Computed values

formula, symmetry, theory, result
YSc2, Cmcm, DFT (r2SCAN), interband ε2 (3 eV) 9.3; interband ε2 (5 eV) 4.3
Mn2AlB2, P4/mbm, DFT (r2SCAN), magnetic moment 0.00 μB per atom